Calculated properties

Q: What does r²SCAN+rVV10 give for MoO2Br2 adsorbed on amorphous HfO₂ with 6.7 OH per 100 Å² of surface (supercell area of 1.19 nm²) (remark: one patch of a glass that a learned potential made)?
A: The change in the cell's dipole moment on adsorption (positive if its positive end points outward) is -0.63 e Å, the zero-point correction to the adsorption energy is 0.04 eV and the harmonic entropy of adsorption (250 °C, 1 bar) is -200 J/(mol K).

Task: estimate the r²SCAN+rVV10 result for H2 adsorbed on a full inhibitor layer of butylphosphonic acid (bound by BuPO3H2 → PC4H10O3* + ½ H2; 5.4 per nm²) on pristine W(110) (supercell area of 1.48 nm²).
Answer: change in the cell's dipole moment on adsorption (positive if its positive end points outward) -0.05 e Å, change in work function on adsorption 0.05 eV, zero-point correction to the adsorption energy 0.15 eV and harmonic entropy of adsorption (250 °C, 1 bar) -124 J/(mol K)

Q: What does r²SCAN+rVV10 give for H2 adsorbed on bare Ru(10-10) (0.92 nm² cell) (remark: r2SCAN+rVV10's magnetism here may be an artefact; the adsorbed molecule has a nearly broken bond)?
A: The change in the cell's dipole moment on adsorption (positive if its positive end points outward) is 0.07 e Å, the change in work function on adsorption is -0.13 eV, the zero-point correction to the adsorption energy is 0.07 eV and the harmonic entropy of adsorption (250 °C, 1 bar) is -106 J/(mol K).

Q: What does r²SCAN+rVV10 give for bis(dimethylamino)dimethylsilane adsorbed on methyl-terminated amorphous SiO₂ with residual OH (2.8 Si-CH₃ and 1.4 OH per nm²), a model of SiOCH (supercell area of 1.45 nm²) (remark: one patch of a glass that a learned potential made; the slab may have a lower form)?
A: The change in the cell's dipole moment on adsorption (positive if its positive end points outward) is 0.40 e Å, the zero-point correction to the adsorption energy is 0.04 eV and the harmonic entropy of adsorption (250 °C, 1 bar) is -195 J/(mol K).

Task: estimate the r²SCAN+rVV10 result for H2 adsorbed on amorphous Al2O3 with 7.2 OH per nm², carrying the product of Mo(cht)(CO)3 → Mo(cht)(CO)2* + CO (supercell area of 1.11 nm²) (remark: one patch of a glass that a learned potential made; the slab has a lower form).
Answer: change in the cell's dipole moment on adsorption (positive if its positive end points outward) 0.00 e Å, zero-point correction to the adsorption energy 0.07 eV and harmonic entropy of adsorption (250 °C, 1 bar) -82 J/(mol K)

Q: What does r²SCAN+rVV10 give for tricarbonyl(2,3-dimethylbutadiene)ruthenium adsorbed on 0.50 ML O/Mo(110) in the (2×1) phase (3-fold hollow sites) (supercell area of 1.12 nm²) (remark: includes a rearrangement of the surface)?
A: The change in the cell's dipole moment on adsorption (positive if its positive end points outward) is 0.50 e Å, the change in work function on adsorption is -0.81 eV, the zero-point correction to the adsorption energy is -0.01 eV and the harmonic entropy of adsorption (250 °C, 1 bar) is -254 J/(mol K).

Q: What does r²SCAN+rVV10 give for W(CO)6 adsorbed on clean (100)-oriented TiN surface (supercell area of 1.16 nm²)?
A: The change in the cell's dipole moment on adsorption (positive if its positive end points outward) is -0.71 e Å, the change in work function on adsorption is 1.07 eV, the zero-point correction to the adsorption energy is -0.01 eV and the harmonic entropy of adsorption (250 °C, 1 bar) is -221 J/(mol K).

Task: estimate the r²SCAN+rVV10 result for WOCl4 adsorbed on a-Si₃N₄ surface bearing 4.3 NH₂ groups and 4.3 NH groups per nm² (supercell area of 1.16 nm²) (remark: includes a surface proton's move; one patch of a glass that a learned potential made; the slab has a lower form).
Answer: change in the cell's dipole moment on adsorption (positive if its positive end points outward) -1.19 e Å, zero-point correction to the adsorption energy 0.05 eV and harmonic entropy of adsorption (250 °C, 1 bar) -204 J/(mol K)

Q: What does r²SCAN+rVV10 give for (benzene)(1,3-cyclohexadiene)ruthenium adsorbed on Cu₂O(100) with 5.6 bridging OH/nm² (model of native copper oxide) (supercell area of 1.43 nm²)?
A: The change in the cell's dipole moment on adsorption (positive if its positive end points outward) is 0.35 e Å, the zero-point correction to the adsorption energy is 0.01 eV and the harmonic entropy of adsorption (250 °C, 1 bar) is -184 J/(mol K).

Q: What does r²SCAN+rVV10 give for (cyclopentadienyl)trimethoxohafnium adsorbed on Si(100)-(2×1) with H-Si-Si-H surface dimers (one H per dimer atom) (supercell area of 1.18 nm²)?
A: The change in the cell's dipole moment on adsorption (positive if its positive end points outward) is 0.11 e Å, the zero-point correction to the adsorption energy is 0.02 eV and the harmonic entropy of adsorption (250 °C, 1 bar) is -219 J/(mol K).

Q: What does r²SCAN+rVV10 give for H2 adsorbed on a full inhibitor layer of iodoethane (bound by EtI → C2H5* + I*; 2.7 per nm²) on bare Cu(111) (1.48 nm² cell)?
A: The change in the cell's dipole moment on adsorption (positive if its positive end points outward) is 0.00 e Å, the change in work function on adsorption is 0.00 eV, the zero-point correction to the adsorption energy is 0.03 eV and the harmonic entropy of adsorption (250 °C, 1 bar) is -54 J/(mol K).

Q: What does r²SCAN+rVV10 give for (ethylcyclopentadienyl)(pyrrolyl)ruthenium adsorbed on pristine Co(0001) (supercell area of 0.84 nm²) (remark: crowded by its periodic images; the adsorbed molecule has a nearly broken bond)?
A: The change in the cell's dipole moment on adsorption (positive if its positive end points outward) is 0.83 e Å, the change in work function on adsorption is -1.78 eV, the zero-point correction to the adsorption energy is -0.09 eV and the harmonic entropy of adsorption (250 °C, 1 bar) is -187 J/(mol K).